Simulation summary

tetragonal (P42/nmc) ZrO2 with V on 6.25% of the cation sites and N on 3.12% of the anion sites, stress-free, one quasi-random Zr30V2O62N2 cell | r2SCAN+rVV10 | volume per cation site 33.59 Å³
W solute at the fcc Cu Σ3 (112)[1-10] STGB, occupying Cu lattice sites, 6.39 solutes per nm² | LAK + Landauer transport (remark: the same calculation in r2SCAN missed its lab check on pure metals' clean boundaries; may not be converged) | specific resistance added to the clean boundary's 0.893 fΩ m² | specific resistance 1.00 fΩ m² | mean electron reflection probability 53.0 % | Landauer conductance per area 0.5290 ×10¹⁵ S/m²
hydrogen-passivated Si0.5Ge0.5(100)-2×1 surface with a single H bonded to every dimer atom, etch step (*Ge)(*Si)Ge(OH)2 + H2O(g) → (*Ge)Ge(OH)3 + *SiH (H2O breaking the Ge-Si back bond; once the site has reacted with 1 H2O), Ge with initial-state bonds to O at 1.79 and 1.80 Å, to Si at 2.40 Å and to Ge at 2.44 Å, 2.40 Å bond cleaving, in a 1.22 nm² cell | transition-state theory on RPBE//r2SCAN+rVV10 (remark: r2SCAN+rVV10 missed its lab check on barriers; one random arrangement of the alloy) | log10 of the rate of crossing the barrier in s⁻¹ (from the gas at 1 Torr, per free site, 25 °C) -23.7 | log10 of the rate of crossing the barrier in s⁻¹ (from the gas at 1 Torr, per free site, 250 °C) -12.7 | log10 of the rate of crossing the barrier in s⁻¹ (from the gas at 1 Torr, per free site, 600 °C) -6.8 | log10 of the rate constant of crossing the barrier in s⁻¹ (from the adsorbed state, 25 °C) -15.4
HfO2(-111) (monoclinic, hydroxylated, 2.3 terminal OH + 2.3 bridging OH + 2.3 H2O per nm²), O atom (bonded to C, and to Hf of the surface) of intact adsorbed HCOOH, at a coverage of 0.76/nm² | HSE06 ΔSCF on r2SCAN+rVV10 geometries (remark: its lab check passed, but had no case like this; at best metastable, as a reacted form is lower) | core-level O 1s binding energy (from the vacuum level of the adsorbate-free surface, calibrated to one measured line) 537.38 eV | core-level O 1s binding-energy shift (relative to the substrate's own line) 2.66 eV
amorphous Ga-Zn-O with Ga:Zn = 5:1, O atom (bonded to 2 Ga and 1 Zn; 2.70 Å from the defect) at interstitial H (charge -1; as H on metal; nearest metals Ga at 1.5 Å, Zn at 2.0 Å, Ga at 3.0 Å, Ga at 3.3 Å and Ga at 3.3 Å) | HSE06 on r2SCAN geometries (remark: such values missed their lab check; a learned potential made the glass; usually not the lowest form at this charge; includes a lasting rearrangement of the glass) | quadrupole coupling C_Q of ¹⁷O 6.17 MHz
HfB2 (P6/mmm), H bound to the B vacancy | DFT-r2SCAN (remark: not checked against measurements) | log10 of the vacancies per host atom needed to trap half of the H (100 °C) -27.7 | log10 of the vacancies per host atom needed to trap half of the H (400 °C) -15.8 | log10 of the vacancies per host atom needed to trap half of the H (800 °C) -10.3
lone Si atom on free-standing monolayer h-BN with a four-atom defect hole consisting of one N site and its three neighbouring sites, at the landing position | rev-vdW-DF2 on r2SCAN+rVV10 geometries (remark: bonds of the sheet break open) | size of the largest atomic moment that opposes the main one (in its PAW sphere) 0.52 μB | size of the largest atomic moment (in its PAW sphere) 0.52 μB
amorphous InGaZnO_x (In/Ga/Zn molar ratio 1/3/6), Zn atom (neighbours O at 1.90, 1.91, 1.92 and 2.33 Å; nearest metal Zn at 2.76 Å; 2.14 Å from the defect) at an O vacancy (charge +2; the missing O was bonded to 1 Ga and 3 Zn; nearest metals Zn at 2.0 Å, Zn at 2.1 Å, Zn at 2.1 Å, Ga at 2.5 Å and Zn at 3.2 Å) | DFT-r2SCAN (remark: such values missed their lab check; a learned potential made the glass) | quadrupole coupling C_Q of ⁶⁷Zn 36.9 MHz | field-gradient asymmetry η 0.21